| Crystal | Space group | Case | Functional | Remark | Electron effective mass [electron masses] | experiment |
|---|---|---|---|---|---|---|
| SnSiO4 | C2 | - | GLLB-SC | - | 0.76 | - |
| ScInN2 | R-3m | - | DFT (PBE) | - | 0.71 | - |
| trigonal Pb4Nb2O9 | P-3m1, No. 164 | pressure: 4 GPa | DFT (PBE) | - | 0.51 | - |
| tetragonal Cu2CaSnSe4 | I-42m, No. 121 | - | PBE+D3(BJ) | - | 0.08 | - |
| cubic Pb2ScNbO6 | Fm-3m | - | PBE+rVV10L | - | 0.27 | - |
| ScTaO4 | Pnc2 | - | DFT (LDA) | - | 1.35 | - |
| rhombohedral ordered NaTa0.5Nb0.5O3 | R3, No. 146 | (0001)-plane biaxial strain: +0.75% | AM05 | doubtful: the k-points may have missed a band edge, or a crossing of bands | 2.89 | - |
| trigonal LaAlO3 | P3m1, No. 156 | - | DFT (PBE) | - | 0.38 | - |
| monoclinic ordered MoSe1.75Te0.25 | Cm, No. 8 | - | GFN1-xTB (tight binding) | - | 0.84 | - |
| α-Li3AlH6 | - | ε_[0001] = +3%, uniaxial | PBE+D3(BJ) | - | 0.62 | - |
| PbAl2TiO6 | R32 | - | DFT (PBE) | - | 1.63 | - |
| monoclinic ScInO3 | Cm, No. 8 | - | optB88-vdW | - | 0.34 | - |
| rhombohedral ordered Sn0.5Ge0.5Se0.5Te0.5 | R3m, No. 160 | (11-20) in-plane biaxial strain of +1%, no out-of-plane cell relaxation | DFT (PBE) | doubtful | 0.35 | - |
| tetragonal LiBeAs | P4/nmm, No. 129 | ε_[100] = -2%, uniaxial | DFT (LDA) | - | 0.30 | - |
| tetragonal CSi7 | I-42m, No. 121 | - | DFT (PBE) | - | 0.29 | - |
| HfZrO4 | Pc | on the lattice of HfTiO4 | rSCAN | - | 0.84 | - |
| trigonal Al2Se3 | P-3m1, No. 164 | - | PBE+D3(BJ) | - | 0.26 | - |
| rhombohedral ordered ZnGa1.5Al0.5O4 | R-3m, No. 166 | (0001)-plane biaxial strain: +0.75% | DFT (PBEsol) | - | 0.26 | - |
| orthorhombic PbZrS3 | Pnma, No. 62 | (010) in-plane biaxial strain of -3.6%, no out-of-plane cell relaxation | DFT (PBE) | - | 0.78 | - |
| rhombohedral Te3MoO12 | R-3, No. 148 | (0001) in-plane biaxial strain of +1%, no out-of-plane cell relaxation | optB88-vdW | - | 0.60 | - |
| InGaZnO4 | R3m | - | DFT (PBE) | - | 0.18 | InGaZnO4 (amorphous): electron mass = 0.34 m_e |
| trigonal ordered Cd0.5Zn0.5S | P3m1, No. 156 | - | GLLB-SC | - | 0.19 | - |
| BaSrTi2O6 | Fm-3m | +1.5% uniaxial strain along [111] | DFT (PBEsol) | - | 0.56 | - |
| tetragonal PbZrO3 | P4mm, No. 99 | (100)-plane biaxial strain: +1.2% | rVV10 | - | 0.34 | - |